Tl2O6BrCl (R3m) was studied in MACE-MPA-0 (machine-learned potential) (remark: doubtful: it relaxed to a cell whose proportions differ from the given one's by over 8%), where its formation energy equals -0.46 eV atom⁻¹.